Calculated properties

* YbAl3 in Pm-3m, (111) surface, 9.7 Å film: r²SCAN+D3(BJ)+SOC E<sub>vac</sub> − E<sub>F</sub> 3.69 eV
* half-Heusler RuHfSb, (110) facet, 8.8 Å thick: DFT (r2SCAN) surface energy 1.56 J m-2